Simulation summary

Compound & Space group & System & Theory & Remark & Result \\
\hline
Ba2Cu2Cd2S5 & C2/m & Ni substituting for Cu, 1 in 6 & DFT (PBEsol) & - & net spin moment of the cell 1 μB; largest spin moment on one atom 0.598 μB \\
monoclinic AlVO4 (aluminium orthovanadate) & P2/c & Mg incorporated on the Al sublattice (Mg_{Al}), on 1 of 4 sublattice sites & DFT (PBEsol) & - & net spin moment of the cell 0.998 μB; largest spin moment on one atom 0.301 μB \\
rhombohedral CdAl4As4S & R3m & Ge incorporated on the Al sublattice (Ge_{Al}) (site 3 of 4), on 1 of 16 sublattice sites & DFT (LDA) & doubtful: the moment doesn't fit the electron count, so bands are partly filled on this k-mesh & net spin moment of the cell 0.617 μB; largest spin moment on one atom 0.119 μB \\
trigonal hafnium titanium nitride (Hf2Ti3N4) & P-3m1 & Mn incorporated on the Ti sublattice (Mn_{Ti}) (3-fold site), on 1 of 12 sublattice sites & r2SCAN+rVV10 & doubtful & net spin moment of the cell 1.829 μB \\
monoclinic sodium scandium chromium selenide (Na2ScCrSe4) & P2/m & S incorporated on the Se sublattice (S_{Se}) (next to 1 Cr, 3 Na and 2 Sc), on 1 of 16 sublattice sites & DFT (r2SCAN) & - & net spin moment of the cell 12 μB; largest spin moment on one atom 3.083 μB \\
ZB indium monoarsenide & - & Si incorporated on the As sublattice (Si_{As}), on 1 of 16 sublattice sites & DFT (r2SCAN) & doubtful & net spin moment of the cell 0.203 μB; largest spin moment on one atom 0.014 μB \\
trigonal lanthanum yttrium lutetium oxide (La2YLu3O9) & P3m1 & Ba incorporated on the Lu sublattice (Ba_{Lu}) (site 2 of 3), on 1 of 9 sublattice sites & DFT (r2SCAN) & - & net spin moment of the cell 1 μB; largest spin moment on one atom 0.173 μB \\
ScBi2SbSe6 & - & P substituting for Se (site 2 of 6) in a sheet, 1 in 24 & DFT (r2SCAN) & doubtful & net spin moment of the cell 0.498 μB; largest spin moment on one atom 0.069 μB \\
tetragonal Rb2CaCl2I2 & I4/mmm & neutral vacancy on the Cl sublattice (V_{Cl}), 35-atom simulation cell & DFT (LDA) & - & net spin moment of the cell 1 μB; largest spin moment on one atom 0.356 μB \\
orthorhombic Cs2ZrO3 (cesium metazirconate) & Cmcm & Sc incorporated on the Zr sublattice (Sc_{Zr}), on 1 of 6 sublattice sites & DFT (r2SCAN) & - & net spin moment of the cell 1 μB; largest spin moment on one atom 0.682 μB \\
hexagonal manganese tungsten nitride (MnWN2) & P63/mmc & Cr incorporated on the W sublattice (Cr_{W}), on 1 of 8 sublattice sites & DFT (r2SCAN) & doubtful & net spin moment of the cell 25.2 μB \\
In2CrMnO6 & P1 & S substituting for O (site 4 of 6), 1 in 18 & DFT (r2SCAN) & - & net spin moment of the cell 21 μB; largest spin moment on one atom 3.518 μB \\
monoclinic lithium osmium chloride (LiOsCl6) & C2/m & neutral H interstitial defect (H_{i}), 32-atom simulation cell & DFT (LDA) & doubtful & net spin moment of the cell 0.075 μB; largest spin moment on one atom 1.451 μB \\
chalcopyrite cadmium germanium diarsenide & I-42d & Cr incorporated on the Ge sublattice (Cr_{Ge}), x_Cr = 25% & CAM-B3LYP & - & net spin moment of the cell 2 μB; largest spin moment on one atom 2.995 μB \\
rhombohedral lithium calcium chloride (LiCaCl3) & R3c & neutral antisite Li on the Ca sublattice (Li_{Ca}), 40-atom simulation cell & DFT (LDA) & doubtful: the moment doesn't fit the electron count, so bands are partly filled on this k-mesh & net spin moment of the cell 0.684 μB; largest spin moment on one atom 0.079 μB \\
trigonal indium gallium aluminum selenide (InGa3Al4Se8) & P3m1 & neutral antisite Ga on the Se sublattice (Ga_{Se}) (site 5 of 8), 48-atom simulation cell & r2SCAN+D3(BJ) & - & net spin moment of the cell 1 μB; largest spin moment on one atom 0.141 μB \\